{"compound": "BaCuBiAs", "space_group": "P4/nmm", "system": "(100) surface, 4.4 Å film", "method": "DFT (PBEsol)", "mean distance to the nearest neighbour [Å]": 2.700, "distance between the film's outermost nuclei [Å]": 2.601, "shortest distance between two atoms [Å]": 2.362}
{"compound": "(1 0 1)-oriented tetragonal Ru4MoTi5 surface", "space_group": "P4/mmm", "system": "film 12.0 angstroms in thickness", "method": "r2SCAN meta-GGA", "mean distance to the nearest neighbour [Å]": 2.562, "distance between the film's outermost nuclei [Å]": 11.21, "shortest distance between two atoms [Å]": 2.431}
{"compound": "(11-20)-oriented rhombohedral Zn2Cd2KAs3 surface", "space_group": "R-3m", "system": "film 10.5 angstroms in thickness", "method": "HSE06 hybrid DFT", "mean distance to the nearest neighbour [Å]": 2.629, "distance between the film's outermost nuclei [Å]": 9.124, "shortest distance between two atoms [Å]": 2.361}
{"compound": "(0 0 1)-oriented orthorhombic NbTi2Ge6 surface", "space_group": "C222", "system": "film 6.7 angstroms in thickness", "method": "r2SCAN meta-GGA", "mean distance to the nearest neighbour [Å]": 2.663, "distance between the film's outermost nuclei [Å]": 4.738, "shortest distance between two atoms [Å]": 2.594}